Computed values

Compound  Symmetry  Method  Remark  Result  measured
Hf-Rh-Al compound Hf2RhAl3  R-3m  r2SCAN  -  lightness in the CIE L*a*b* color space 79; CIELAB a* (+ red, − green) 0.00; colour coordinate b* 8; chroma (C*ab) 8  -
sodium strontium molybdenum oxide Na3Sr2MoO6  C2/m  r²SCAN+U  -  electron band mass 5.90 m₀  -
Ti-Ni-Pt compound TiNi5Pt6  C2/m  r2SCAN  -  dNN(Ni–Pt) 2.63 angstrom; dNN(Ti–Pt) 2.65 angstrom  -
Rb-Na-Au compound Rb3Na4Au4  Immm  r2SCAN  -  real part of the dielectric function at 633 nm -0.52; imaginary permittivity ε″ at 633 nm 4.1  -
calcium gallium silicide Ca2Ga3Si  Pmm2  r2SCAN  -  occupation n_4s per Ga atom 1.1; mean energy of the filled gallium 4s states measured from the Fermi level -7.26 eV; occupation n_4p per Ga atom 2.7; mean energy of the filled gallium 4p states measured from the Fermi level -2.83 eV; occupation n_3p per Si atom 3.3; mean energy of the filled silicon 3p states measured from the Fermi level -3.08 eV  -
Ta5Nb6Rh  Cmmm  r2SCAN  -  dNN(Nb–Rh) 2.81 angstrom; dNN(Ta–Nb) 2.82 angstrom  -
C18H16Cl2  P-1  HSE06  -  theoretical electronic band gap 4.05 eV  -
C5H8O7P2S2  C2/c  r²SCAN+rVV10  -  occupation n_2p per O atom 4.9; band center ε_2p − E_VBM of occupied O states -4.79 eV; occupation n_3p per S atom 3.8; band center ε_3p − E_VBM of occupied S states -3.68 eV  -
ordered Cs0.75K0.25Se  Immm  HSE06  -  theoretical lowest direct bandgap 1.90 eV; theoretical Eg (with SOC) 1.70 eV  -
BaFeSi4O10  P4/ncc  r²SCAN+U shifted to the HSE06 gap  -  refractive index n (λ → ∞) 1.62; ε_inf 2.61; refractive index at a wavelength of 589 nm 1.63; static electronic birefringence 0.016; birefringence at a wavelength of 589 nm 0.019; constringence 54  refractive index = 1.619 (gillespite, at 589 nm, along c), size of the birefringence = 0.002 (gillespite, single crystal, at 589 nm)
barium palladium silicide BaPd2Si2  C2/m  r2SCAN  -  average net Bader charge per Ba atom 1.35 e; average net Bader charge per Pd atom -0.83 e; average net Bader charge per Si atom 0.15 e  -
gold germanide Au7Ge  Fm-3m  r2SCAN  -  400–700 nm absorption cross section per volume of a sphere in water in the small-particle limit 23 μm²/μm³; 700–1350 nm absorption cross section per volume of a sphere in water in the small-particle limit 2.0 μm²/μm³  -
rubidium cadmium iron bromide RbCdFeBr5  C2/c  r²SCAN+U+rVV10  -  mean atomic volume 32.3 Å^3/atom  -
CsYCuBr6  P1  r²SCAN+rVV10 shifted to the HSE06 gap  -  theoretical absorption onset relative to the band gap 0.16 eV; lowest photon energy with direct absorption coefficient α_dir ≥ 10 μm⁻¹ 2.47 eV; optical absorption coefficient for vertical transitions at a wavelength of 589 nm 2.1 per μm; η_max of an ideal 0.5 μm thick solar cell (direct transitions only) 18.9 %  -
gadolinium silver selenide GdAgSe2  I4_1md  r²SCAN+rVV10  -  occupation n_4d per Ag atom 9.9; band center ε_4d − E_VBM of occupied Ag states -3.83 eV; occupation n_5d per Gd atom 1.8; occupation n_4f per Gd atom 7.1; band center ε_4f − E_VBM of occupied Gd states -5.63 eV; occupation n_4p per Se atom 4.7  -
InNbO4  Cmcm  r2SCAN  -  absolute value of the nuclear quadrupole coupling constant of niobium 31.9 MHz; Nb NQR frequency ν_NQR (highest line) 5.15 MHz  -
Y-Ni-Rh-In compound Y3Ni2RhIn3  P-62m  r2SCAN  -  imaginary part of the interband dielectric function at 3 eV 11; imaginary part of the interband dielectric function at 5 eV 6.1  -
NaCm(SeO4)2  P-1  r²SCAN shifted to the HSE06 gap  -  refractive index n (λ → ∞) 1.76; ε_inf 3.09; refractive index at a wavelength of 589 nm 1.78; static electronic birefringence 0.052; birefringence at a wavelength of 589 nm 0.054; constringence 53  -
Cl3MoSe  C2/c  r²SCAN+U+rVV10  -  electron band mass 43.00 m₀  -
La6SbP3S2  C2/m  r²SCAN+rVV10  -  imaginary part of the interband dielectric function at 0.5 eV 4.1; imaginary part of the interband dielectric function at 0.75 eV 1.7; imaginary part of the interband dielectric function at 1 eV 1.2; imaginary part of the interband dielectric function at 1.25 eV 1.4; imaginary part of the interband dielectric function at 1.5 eV 2.1; imaginary part of the interband dielectric function at 2 eV 4.1  -
sodium uranium chloride Na2UCl6  P4_2/mnm  r²SCAN+U shifted to the HSE06 gap  -  refractive index n (λ → ∞) 1.68; ε_inf 2.82; refractive index at a wavelength of 589 nm 1.71; static electronic birefringence 0.023; birefringence at a wavelength of 589 nm 0.024; constringence 34  -
LuNiGe2  Cmcm  r2SCAN  -  dNN(Ni–Ge) 2.26 angstrom; dNN(Lu–Ge) 3.04 angstrom  -
Co-Al compound CoAl2  P4/mmm  r2SCAN  metallic, and in good metals electrons carry most of the heat  ratio of bulk to shear moduli (K/G) 1.64; longitudinal wave velocity 7.56 km s⁻¹; vt 4.38 km s⁻¹; average sound speed v_avg 4.87 km s⁻¹; θD 592 K; theoretical minimum κL 1.5 W/(m K)  -
La2ScPd3Sn4  P-4m2  r2SCAN  -  shear modulus of elasticity 27.2 GPa; Young's modulus E 74.1 GPa; Poisson's ratio (μ) 0.36; D_calc 7.82 g/cc; bulk modulus (K) 88.5 GPa; A^U 0.33  -